Dy₃SbO₃ (C2/m) by DFT-HSE06 (remark: 4f levels left out) => theoretical band gap 0.9 eV